DFT results

With SG4, we obtain for HgTlBiSnBr₄ [Cm] (remark: doubtful: it relaxed to a cell whose proportions differ from the given one's by over 8%) a hole effective mass (harmonic mean over directions) of 0.581 m0.
Calculations on NbCu₃ [I4/mmm] (in the NbAl₃ lattice) with LAK yield a calculated energy band gap of 0.00 eV.
With DFT-r2SCAN, we obtain for Rb2NbO3F [I4mm] a hole effective mass (harmonic mean over directions) of 1.663 m0.
Calculations on Ca₄Si₂Se₇S [Pm] with DFT-r2SCAN yield a hole effective mass (harmonic mean over directions) of 0.883 m0, a highest phonon frequency at q = 0 for the cell used in the calculation of 483.4 cm^-1 and an energy relative to the composition-weighted average of Ca₂SiS₄ and Ca₂SiSe₄ in their Ama2 forms of -6.993 meV per atom.
Calculations on Cu₂CdGeS₂Se₂ [Fmm2] with HISS yield a calculated energy band gap of 1.84 eV.
Calculations on Cd₂HgSeTe₂ [Imm2] with SevenNet-0+D3(BJ) (machine-learned potential) yield an average volume per atom of 32.9 Å3/atom.
Calculations on KNa2TlBr2Cl2 [P2/m] with HSE03 yield a VRH shear modulus G of 9.35 GPa, an isotropic Young's modulus in the Voigt–Reuss–Hill (VRH) scheme of 24.05 GPa, a highest phonon frequency at q = 0 for the cell used in the calculation of 176.3 cm^-1, an energy relative to the composition-weighted average of KNa₂TlCl₄ and KNa₂TlBr₄ in their P2/m forms of 10.50 meV per atom, a VRH Poisson's ratio of 0.286 and a longitudinal wave velocity of the polycrystalline aggregate of 2.945 km s⁻¹.
Calculations on Ba₃PtAu₂P₃ [R32] with DFT-PBEsol yield an average volume per atom of 24.4 Å3/atom.